DFT results

With optB86b-vdW, we obtain for HfZrTiSSe₅ (space group P1) (remark: doubtful: the gap is so narrow that the bands may be crossed or inverted) a theoretical band gap of 0.10 eV.

With vdW-DF, we obtain for VSe (space group P-6m2) a theoretical band gap of 0.00 eV.

With hybrid DFT (HSE06), we obtain for Co₃Rh (space group Pm-3m) (lattice parameters set to Ir₃Rh values) a theoretical band gap of 0.00 eV.

Calculations on Ba₂Ag₂SeTeCl₂ (space group P4mm) with SCAN yield a theoretical band gap of 1.84 eV.

Calculations on beta-HfMo₂O₈ (space group C2/c) (biaxially strained by +2% in the (001) plane, cell otherwise fixed) with hybrid DFT (HSE06) yield a theoretical band gap of 4.27 eV.

Calculations on LiBeN (space group P2₁/c) with DFT (PBEsol) yield a theoretical band gap of 2.59 eV.

Calculations on Pb₆S₂TeSe₃ (space group Amm2) with hybrid DFT (HSE06) yield a theoretical band gap of 0.76 eV.

Calculations on Pt₅Li (space group P4/mmm) with rev-vdW-DF2 yield a theoretical band gap of 0.00 eV.

With hybrid DFT (HSE06), we obtain for AlBAsSb (space group R3m) (at 8 GPa) a theoretical band gap of 0.00 eV.

Calculations on CuAl₃P₂Se₂ (space group P-4m2) with HLE17 yield a theoretical band gap of 2.06 eV.

Calculations on BaMgAu2V2O8 (space group P-3) with r²SCAN+D3(BJ)-ATM yield a theoretical band gap of 1.89 eV.

Calculations on Mn₄ZnGa₃Ge₄ (space group Amm2) with PBEsol+DMFT yield a theoretical band gap of 0.00 eV.

With DD-r²SCANH, we obtain for Ba₂SH₂ (space group P-3m1) (at 1.5 GPa) a theoretical band gap of 3.91 eV.

With HSEsol, we obtain for La₃As₂Sb (space group P-3m1) a theoretical band gap of 0.00 eV.

With hybrid DFT (HSE06), we obtain for LaCuIn₂Si (space group Imm2) a theoretical band gap of 0.00 eV.

Experiment gives Hf2InC (P63/mmc) a band gap of 0 eV (211 MAX phase, a metal, no gap). With HISS, we obtain for Hf2InC MAX phase (space group P63/mmc) a theoretical band gap of 0.00 eV.

In experiments on unstrained Se (P3121), the band gap is 1.74 eV. Calculations on trigonal Se (uniaxial strain ε = +1.5% along [1-100]) with HSE06+D3 yield a theoretical band gap of 2.14 eV.

Calculations on Au3Ag (space group P-6m2) with HISS yield a theoretical band gap of 0.00 eV.

Calculations on GdCuO2 (space group R-3m) with DD-RSH-CAM (remark: doubtful: the k-points may have missed a band edge, or a crossing of bands) yield a theoretical band gap of 4.60 eV.

With HISS, we obtain for AgCuGa2 (space group I4/mmm) a theoretical band gap of 0.00 eV.

With r²SCAN+rVV10, we obtain for ZrNbMo₄ (space group P-3m1) (lattice parameters set to WNbMo₄ values) a theoretical band gap of 0.00 eV.

With hybrid DFT (HSE06), we obtain for WAl (space group P6₃/mmc) (lattice parameters set to TaAl values) a theoretical band gap of 0.00 eV.

Calculations on ordered Na₀.₅Li₀.₅O (space group P-6m2) with hybrid DFT (HSE06) yield a theoretical band gap of 3.87 eV.

With vdW-DF-cx, we obtain for RuPt (space group P4/nmm) a theoretical band gap of 0.00 eV.

Calculations on ordered Sn₀.₅Ge₃.₅C (space group I-4m2) ((100)-plane biaxial strain: +1%) with GFN1-xTB (tight binding) yield a theoretical band gap of 0.00 eV.

Calculations on ordered Mg₀.₄Zn₀.₆Se₀.₈Te₀.₂ (space group R3m) with hybrid DFT (HSE06) yield a theoretical band gap of 1.55 eV.

Calculations on BaMgO₂ (space group P4/mmm) with DFT (r2SCAN) yield a theoretical band gap of 0.72 eV.

Calculations on HgPbSe₂ (space group P-4m2) with HISS+SOC yield a theoretical band gap of 0.79 eV.

Calculations on ordered BiBr₂I₀.₅Cl₀.₅ (space group Cm) with HSE06+D3 yield a theoretical band gap of 3.55 eV.

With hybrid DFT (HSE06), we obtain for Ti₂CoH₂ (space group I4/mmm) a theoretical band gap of 0.00 eV.

With B1WC, we obtain for ordered In₀.₈Al₀.₂N (space group Imm2) (uniaxial strain ε = -1.2% along [010]) a theoretical band gap of 1.00 eV.

Calculations on Sr₂BiBr (space group R-3m) with hybrid DFT (HSE06) yield a theoretical band gap of 1.17 eV.